DFT results

## rhombohedral CsGeCl3 (space group R3m, #160), +0.75% biaxial strain in the (0001) plane
DFT-PBE results
lowest zone-center optical phonon frequency (negative if imaginary): 26.27 cm-1

## TiGeO4 (space group P2_1/c, #14)
DFT (LDA) results
calculated energy gap: 1.39 eV

## β-MgCl2, +0.5% biaxial strain in the (0001) plane
DFT (r2SCAN) results
calculated minimum vertical band gap: 6.329 eV
lab value: unstrained MgCl2 (R-3m): band gap 9.2 eV

## ordered GaTe0.5Se0.5 (space group P-3m1, #164), +2.4% biaxial strain in the (0001) plane
PBEsol+D3(BJ) results
strain energy per atom: 8.779 meV atom⁻¹
mean in-plane normal stress in the tension-positive convention: 2.011 GPa

## Al3SbAs2 (space group P3m1, #156)
DFT (LDA) results
hole effective mass (harmonic mean over directions): 0.214 m0

## SnGe3Si2N8 (space group Imm2), -2% biaxial strain in the (001) plane
DFT-PBE results
electron effective mass: 0.32 m0

## TlTe (space group I4/mcm), -1% biaxial strain in the (100) plane
DFT (r2SCAN) results
remark: doubtful
DOS within ~0.4 eV of EF: 0.209 states/eV per atom

## InBN2 (space group R3m, #160)
DFT (r2SCAN) results
hole effective mass (harmonic mean over directions): 0.359 m0